compound & symmetry & system & theory & remark & energy relative to the R3m structure [meV/atom] \\
\hline
6H-SiC & P6$_3$mc & P63mc configuration 1 prior to optimization & MS-B86bl & - & -0.32 \\
SrNiPdSi & P-3m1 & - & hybrid DFT (HSE06) & doubtful: it includes the strain energy of another functional's geometry & 1.17 \\
GaSCl & P2$_1$/m & - & PET-MAD-S 1.6+D3(BJ) (machine-learned potential) & - & 27.33 \\
SrBi$_2$S$_4$ & R-3m & - & MACE-MPA-0+D3(BJ) (machine-learned potential) & - & -177.3 \\
ZnSnN$_2$ & P2$_1$/c & - & rVV10 & doubtful: it includes the strain energy of another functional's geometry & -35.82 \\
2H-NbS$_2$ & - & - & r2SCAN+D3(BJ) & doubtful: a label or description may not fit the structure that was computed & -2.41 \\
InN & P63/mmc & - & revTPSS & doubtful: it includes the strain energy of another functional's geometry & 235.6 \\
BSe & Fmm2 & - & DFT (LDA) & - & 1.95 \\
CaInI$_3$ & P2$_1$/m & - & DFT (LDA) & doubtful: it includes the strain energy of another functional's geometry & -77.32 \\